Simulation summary

Compound & System & Theory & Remark & Ta–N distance for the scissile bond (attacked to departing atom) [angstrom] & r(Ta_attacked–Cl_molecule) [angstrom] & Distance between the Cl of the molecule and the transferred H [angstrom] & r(leaving N···transferred H) [angstrom] \\
\hline
a-Ta3N5 & reaction Ta-N + HCl → Ta-Cl + H-N of one molecule with one Ta-N bond, representative Ta–N bond of 2.12 Å, attacked Ta 6-coordinated by N, leaving N bonded to 4 Ta at 88°, 99° and 171° to the bond, product state & r²SCAN+rVV10 & a learned potential made the glass; other bonds change too; the molecule splits at another bond first; the attacked bond doesn't fully break & 2.37 & 2.42 & 3.53 & 1.03 \\